Simulation summary

Calculations on a neutral Co self-interstitial (Co_i) in Cs2CoS2F (space group P-3m1) (24-atom supercell, elemental reference states) with DFT (r2SCAN) (remark: doubtful) yield an E_form of 1.40 eV.
Calculations on a neutral Ga-on-Sc antisite (Ga_Sc) (next to 4 Ga, 1 Pd and 3 Rh) in Sc4RhPdGa2 (space group R-3m) (32-atom supercell, elemental reference states) with DFT (r2SCAN) yield an E_form of 0.96 eV.
With DFT-PBEsol, we obtain for a neutral missing Ti atom (v_Ti) in TiMo5PtAl (space group Pmm2) (32-atom supercell, elemental reference states) an E_form of 3.50 eV.
With DFT-PBEsol, we obtain for a neutral missing P atom (v_P) (site 3 of 3) in Ga3AlNP3 (space group R3m) (32-atom supercell, elemental reference states) an E_form of 2.58 eV.
Calculations on a neutral He interstitial in PuCl3 (space group P63/m) (24-atom cell, Pu-rich) with PET-OMat-S (machine-learned potential) yield an E_form of 0.17 eV.
Calculations on a neutral missing Ti atom (v_Ti) (13-fold site) in Ti6IrGe2 (space group P-62m) (27-atom supercell, elemental reference states) with MACE-MPA-0 (machine-learned potential) (remark: doubtful: it relaxed to a cell whose proportions differ from the given one's by over 8%) yield an E_form of 2.55 eV.
Calculations on a neutral N self-interstitial (N_i) in Zr5N5O2 (space group C2/m) (36-atom supercell, elemental reference states) with DFT (LDA) (remark: doubtful: it includes the strain energy of another functional's geometry) yield an E_form of 1.39 eV.
With DFT-PBEsol, we obtain for a neutral missing As atom (v_As) (site 2 of 8) in In3AlAs4 (space group Pm) (32-atom supercell, elemental reference states) (remark: doubtful) an E_form of 1.91 eV.
With DFT (r2SCAN), we obtain for a neutral Li-on-Sb antisite (Li_Sb) in K2LiSb (space group Cmcm) (32-atom supercell, elemental reference states) (remark: doubtful) an E_form of 3.82 eV.
With DFT (r2SCAN), we obtain for a neutral missing Mg atom (Va_Mg) (site 3 of 3) in Mg6VZnO8 (space group P4/mmm) (32-atom supercell, elemental reference states) an E_form of 2.90 eV.
With r²SCAN+rVV10, we obtain for a neutral missing Sc atom (v_Sc) (next to 8 Au) in Sc4PtAu3 (space group Pmmm) (32-atom supercell, elemental reference states) an E_form of 1.94 eV.
Calculations on a neutral missing Nb atom (v_Nb) (site 3 of 5) in Nb14FePt (space group P4/mmm) (32-atom supercell, elemental reference states) with SevenNet-0 (machine-learned potential) yield an E_form of 1.51 eV.
With DFT (r2SCAN), we obtain for a neutral Ag vacancy in AgZnIn (space group P3m1) (27-atom cell, from the pure elements) an E_form of 0.47 eV.
With hybrid DFT (HSE06), we obtain for a neutral missing Zn atom (v_Zn) (site 4 of 4) in HgZn4S3Se2 (space group Imm2) (30-atom supercell, elemental reference states) (remark: doubtful: it includes the strain energy of another functional's geometry) an E_form of 4.85 eV.
With HSE06+D3(BJ), we obtain for a neutral S-on-Se antisite (S_Se) (site 1 of 3) in In4Se3S (space group Imm2) (32-atom supercell, elemental reference states) (remark: doubtful: it includes the strain energy of another functional's geometry) an E_form of -0.14 eV.
With r²SCAN+D4, we obtain for a neutral He interstitial (He_i) in Fr2Se3 (space group Cc) (Se-rich environment, 30 atoms per supercell) (remark: doubtful: it includes the strain energy of another functional's geometry) an E_form of 0.23 eV.
With MACE-MPA-0 (machine-learned potential), we obtain for a neutral Ir-on-Ti antisite (Ir_Ti) in Ti2IrAl3 (space group P6_3/mmc) (36-atom supercell, elemental reference states) an E_form of 0.24 eV.
With PET-OMat-S (machine-learned potential), we obtain for a neutral missing Y atom (v_Y) (next to 2 P, 1 S and 3 Se) in Y8P3Se4S (space group R-3m) (32-atom supercell, elemental reference states) an E_form of 2.22 eV.
With BLYP+D3(BJ), we obtain for a neutral N-on-P antisite (site 2 of 2) in In3N2P (space group R3) (24-atom cell, from the pure elements) (remark: doubtful: it includes the strain energy of another functional's geometry) an E_form of -0.73 eV.
With DFT (r2SCAN), we obtain for a neutral missing O atom (v_O) (site 3 of 4) in LiYbW2O8 (space group P2/c) (48-atom supercell, elemental reference states) (remark: doubtful: it includes the strain energy of another functional's geometry) an E_form of 8.04 eV.
Calculations on a neutral Mg-on-Pd antisite (Mg_Pd) in MgZrPdCu (space group F-43m) (32-atom supercell, elemental reference states) with DFT-PBEsol yield an E_form of 1.84 eV.
Calculations on a neutral Pd-on-Pt antisite in La4PtPd3 (space group Pmm2) (32-atom cell, from the pure elements) with DFT-PBEsol yield an E_form of 0.69 eV.
Calculations on a neutral Rh-on-Mg antisite (Rh_Mg) (site 2 of 2) in Mg2FeRh4Ge (space group P4/mmm) (32-atom supercell, elemental reference states) with DFT (r2SCAN) yield an E_form of 1.98 eV.
With optB88-vdW, we obtain for a neutral O self-interstitial (O_i) in HFeO2 (space group P1) (32-atom supercell, elemental reference states) (remark: doubtful: it includes the strain energy of another functional's geometry) an E_form of 1.46 eV.